Computed values

PBEsol predicts that B1 ZrN (uniaxially strained by -1.2% along [001]) has a resistivity from phonons at 300 K (in the basal plane) of 11.43 μΩ cm, a resistivity from phonons at 300 K (along c) of 9.934 μΩ cm, an electron-phonon coupling constant λ of 0.682 and an electrons' mean free path at 300 K of 6.214 nm. As measured, unstrained ZrN (Fm-3m) has a resistivity of 20 μΩ cm (ceramic) and an electron–phonon coupling constant of 0.67. As measured, unstrained ZrN (cubic, Fm-3m) has a resistivity of 21.1 μΩ cm.
PBEsol predicts that YPt6B2 (P6/mmm, hexagonal) (fixed CaPt6B2 cell) has a resistivity from phonons at 300 K (in the basal plane) of 9.436 μΩ cm, a resistivity from phonons at 300 K (along c) of 6.895 μΩ cm, an electron-phonon coupling constant λ of 0.231 and an electrons' mean free path at 300 K of 16.31 nm.
PBEsol gives SrCdSi (I-4m2, tetragonal) (fixed SrAgSi cell) a resistivity from phonons at 300 K (in the basal plane) of 48.77 μΩ cm, a resistivity from phonons at 300 K (along c) of 94.47 μΩ cm, an electron-phonon coupling constant λ of 0.469 and an electrons' mean free path at 300 K of 4.238 nm.
r2SCAN gives SrPd2Au (R-3m) a resistivity from phonons at 300 K (in the basal plane) of 7.270 μΩ cm, a resistivity from phonons at 300 K (along c) of 48.43 μΩ cm, an electron-phonon coupling constant λ of 0.291 and an electrons' mean free path at 300 K of 14.46 nm.
r2SCAN gives CaZn3Al4 (P4/mmm, tetragonal) a resistivity from phonons at 300 K (in the basal plane) of 8.142 μΩ cm, a resistivity from phonons at 300 K (along c) of 22.50 μΩ cm, an electron-phonon coupling constant λ of 0.307 and an electrons' mean free path at 300 K of 15.56 nm.
PBEsol predicts that La2PdCuGe2 (P-6m2, hexagonal) (fixed La2NiCuGe2 cell) has a resistivity from phonons at 300 K (in the basal plane) of 32.97 μΩ cm, a resistivity from phonons at 300 K (along c) of 496.8 μΩ cm, an electron-phonon coupling constant λ of 0.360 and an electrons' mean free path at 300 K of 5.985 nm.
PBEsol gives Ag5Al (P-62m, hexagonal) a resistivity from phonons at 300 K (in the basal plane) of 5.731 μΩ cm, a resistivity from phonons at 300 K (along c) of 3.804 μΩ cm, an electron-phonon coupling constant λ of 0.235 and an electrons' mean free path at 300 K of 22.23 nm.
PBEsol predicts that SrRuSi3 (I4mm) (on the lattice of SrRuGe3) has a resistivity from phonons at 300 K (in the basal plane) of 61.62 μΩ cm, a resistivity from phonons at 300 K (along c) of 78.56 μΩ cm, an electron-phonon coupling constant λ of 0.915 and an electrons' mean free path at 300 K of 2.691 nm.
r2SCAN gives CaCu4Zn2 (I4/mmm, tetragonal) a resistivity from phonons at 300 K (in the basal plane) of 11.69 μΩ cm, a resistivity from phonons at 300 K (along c) of 12.14 μΩ cm, an electron-phonon coupling constant λ of 0.342 and an electrons' mean free path at 300 K of 10.78 nm.
r2SCAN gives Ti2VMo2 (R-3m, rhombohedral) a resistivity from phonons at 300 K (in the basal plane) of 57.79 μΩ cm, a resistivity from phonons at 300 K (along c) of 52.72 μΩ cm, an electron-phonon coupling constant λ of 1.034 and an electrons' mean free path at 300 K of 1.653 nm.
r2SCAN gives Sc2TeS (P63/mmc, hexagonal) (biaxial ε_∥ = -2.4%, (0001) plane) a resistivity from phonons at 300 K (in the basal plane) of 22.58 μΩ cm, a resistivity from phonons at 300 K (along c) of 42.77 μΩ cm, an electron-phonon coupling constant λ of 0.128 and an electrons' mean free path at 300 K of 15.99 nm.
r2SCAN gives L10 PtPd a resistivity from phonons at 300 K (in the basal plane) of 9.471 μΩ cm, a resistivity from phonons at 300 K (along c) of 9.884 μΩ cm, an electron-phonon coupling constant λ of 0.485 and an electrons' mean free path at 300 K of 6.522 nm.
PBEsol gives Ti2Ge (P4/nmm, tetragonal) a resistivity from phonons at 300 K (in the basal plane) of 33.44 μΩ cm, a resistivity from phonons at 300 K (along c) of 81.79 μΩ cm, an electron-phonon coupling constant λ of 0.487 and an electrons' mean free path at 300 K of 3.493 nm.
r2SCAN gives BaLaAg2Sb2 (P-3m1) (on the lattice of BaLaPd2Sb2) a resistivity from phonons at 300 K (in the basal plane) of 76.34 μΩ cm, a resistivity from phonons at 300 K (along c) of 1755 μΩ cm, an electron-phonon coupling constant λ of 0.463 and an electrons' mean free path at 300 K of 3.185 nm.
r2SCAN gives LaGe2 (R-3m, rhombohedral) a resistivity from phonons at 300 K (in the basal plane) of 35.36 μΩ cm, a resistivity from phonons at 300 K (along c) of 65.94 μΩ cm, an electron-phonon coupling constant λ of 0.497 and an electrons' mean free path at 300 K of 4.186 nm. Experimentally, LaGe2 (phase not stated) has a resistivity of 87 μΩ cm (298 K).
r2SCAN gives Ag4Sc (I4/m, tetragonal) a resistivity from phonons at 300 K (in the basal plane) of 9.999 μΩ cm, a resistivity from phonons at 300 K (along c) of 9.551 μΩ cm, an electron-phonon coupling constant λ of 0.167 and an electrons' mean free path at 300 K of 17.49 nm.